Computed values

[r2SCAN on r2SCAN+rVV10 geometries] methyl-terminated OSG (SiCOH) with Me/Si = 1.0 (Si₂₂C₂₂O₃₃H₆₆ cell), reaction Si-O + H2 → Si-H + H-O of one molecule with one Si-O bond, at one 1.63 Å bond picked for a low product, with the attacked Si bonded to 3 O and 1 C, and the leaving O to 2 Si at an angle of 135° to the bond (remark: not checked against measurements; the glass is a bond-switching model): ΔE(free molecule + empty glass → pre-reaction complex) = 0.34 eV
[scalar-relativistic MP2] neutral O atom interacting with a neutral Re atom in vacuum, lowest electronic state found, head-on collision, by centre-of-mass energy (remark: not checked against measurements): turning-point distance for a collision energy of 300 eV = 0.676 angstrom, turning-point distance for a collision energy of 1000 eV = 0.4795 angstrom, turning-point distance for a collision energy of 3000 eV = 0.3263 angstrom
[PBEsol ΔSCF on r2SCAN+rVV10 geometries] α-cristobalite SiO₂(101) surface with 4.9 single silanol groups per nm², O atom (in C6H17N2OZr; bonded to H and Zr; accepting an H bond from O) of the adsorbed product of the step O-Zr(NEtMe)3* + H2O → O-Zr(NEtMe)2(OH)* + HNEtMe (earlier: Zr(NEtMe)4 binds at O-H and loses NEtMe as HNEtMe), coverage 0.61 per nm² (remark: not checked against measurements; the product may have lower forms): O 1s BE shift from O with 2 bonded H neighbors in H₂O vapor = -2.90 eV
[B3LYP-D4/C-PCM] aqueous cleavage of the Zn-O bond of Zn(OH)(H2O)2-OZn(OH)(H2O)2 (a cluster model of an oxide of In, Ga, Zn or Sn, such as IGZO or ITO) by oxalic acid, 3 further explicit waters, etchant at 1 mol/L, a path on which the metal first binds the new group (remark: this method missed its lab check; the metal has fewer neighbors than in many solids, so may react far more easily than its film; the metal may hold too few waters; ωB97M-V's barriers on metals are below measured ones; forms with a further bridge, which can be much lower, were left out): Gibbs free energy increase at 25 °C between the two points that define the ωB97M-V barrier = 23.5 kJ/mol